First-principles data

Crystal  Space group  Method  Remark  Result  measured
cubic Pd2La2O7  Fd-3m  r²SCAN shifted to the HSE06 gap  -  refractive index n (λ → ∞) 2.64; electronic contribution to the dielectric constant 6.98; index of refraction at 589 nm 2.90; E_onset (direct absorption, α = 1/μm) 2.67 eV; computed absorption threshold measured from the band-gap energy 0.63 eV; E_onset (direct absorption, α = 10/μm) 3.08 eV  -
hexagonal TiAuS2  P6_3/mmc  r2SCAN meta-GGA  -  largest sphere-integrated spin magnetic moment 0.66 μB  -
tetragonal AgCrY2C  P4/mmm  r2SCAN meta-GGA  -  net spin moment 0.51 μB/atom  -
orthorhombic Ga4Pt4Mg3  Immm  r2SCAN meta-GGA  -  interband part of Im ε(ω) at a photon energy of 0.5 eV 106; interband part of Im ε(ω) at a photon energy of 0.75 eV 58; interband part of Im ε(ω) at a photon energy of 1 eV 50; interband part of Im ε(ω) at a photon energy of 1.25 eV 34; interband part of Im ε(ω) at a photon energy of 1.5 eV 27; interband part of Im ε(ω) at a photon energy of 2 eV 14  -
tetragonal TiCu4Te4  I-42m  r2SCAN meta-GGA  -  modulus of rigidity 28.5 GPa; modulus of elasticity 73.2 GPa; Poisson's ratio (μ) 0.29; ρ 6.31 g/cm³; bulk modulus −V(∂P/∂V) 56.8 GPa; universal anisotropy index A^U 0.33  -
trigonal SnGa2Au2La  P-3m1  r2SCAN meta-GGA  -  formation enthalpy -0.52 eV atom⁻¹  -
monoclinic VOF3  P2_1/c  HSE06 hybrid DFT  -  computed energy band gap 5.35 eV  -
monoclinic ZnCa2F6  P2_1/c  r2SCAN meta-GGA  -  bulk modulus B 38 GPa  -
trigonal Dy2O2S  P-3m1  r2SCAN meta-GGA  4f levels left out  energy above the hull (EAH) 0.0 meV/atom; ρ 7.91 g/cm³  density 7.88 g/cm³ (X-ray)
tetragonal NiRb2Br5  I4mm  r²SCAN+U+rVV10  -  m_e* (DOS) 2.2 m₀; conduction band effective density of states N_c at 300 K 8.4e+19 per cm³; separation between the lowest conduction band and the next one of the same spin 4.60 eV; opposite-spin CB edge relative to the overall CB minimum 1.47 eV; hole effective mass m_h* 1.1 m₀; effective hole mass for density of states calculations 4.3 m₀  -
KB5O6(OH)4·2H2O  Aea2  r²SCAN+rVV10 shifted to the HSE06 gap  -  E_onset (direct absorption, α = 1/μm) 8.24 eV; computed absorption threshold measured from the band-gap energy 0.67 eV; E_onset (direct absorption, α = 10/μm) 9.43 eV; direct absorption coefficient at 589 nm 0.00 per μm; ideal PCE at 0.5 μm absorber thickness (direct transitions only) 0.0 %  -
CaAuCd  Pnma  r2SCAN meta-GGA  -  bare conduction-electron plasma energy E_p 4.50 eV; minimum Drude plasma frequency over polarization directions 4.18 eV; lowest plasmon frequency 8.11 eV; plasmonic FOM (−Re ε/Im ε) at 633 nm 0.32; solar absorptance at zero transmittance 33 %; daylight transmittance of a 10 nm film 27 %  -